Calculated properties

Formula & Space group & Method & Bulk modulus B$_0$ [GPa] \\
\hline
Al$_2$LaSi$_2$Y & Imm2 & PET-OMat-S (machine-learned potential) & 80 \\